DFT results

formula & space group & functional & elastic tensor component C$_{11}$ [GPa] & elastic tensor component C$_{12}$ [GPa] & elastic tensor component C$_{13}$ [GPa] & elastic tensor component C$_{22}$ [GPa] & elastic tensor component C$_{23}$ [GPa] & elastic tensor component C$_{33}$ [GPa] \\
\hline
copper germanate & P2$_{1}$/c & r2SCAN meta-GGA & 261 & 114 & 139 & 282 & 142 & 326 \\